First-principles data

crystal	space group	theory	result
ZrRu₄Ga₃	R3̄m	r2SCAN	DOS at E_F 0.70 per eV per atom
Ni14GaSi	P4/mmm	r2SCAN	volume magnetization μ_0M 0.55 T; spin polarization P at the Fermi energy -75 %
Y₃MgRh₃Zn₂	Amm2	r2SCAN	elastic stiffness constant C44 32.7 GPa; elastic stiffness constant C55 45.7 GPa; elastic stiffness constant C66 48.9 GPa
Tl5At2F3	C2/m	r²SCAN+rVV10	electron effective mass along a direction 11° from [101̄] 0.45 m0; m_e* (24° from c*) 0.53 m0; electron effective mass along b 1.7 m0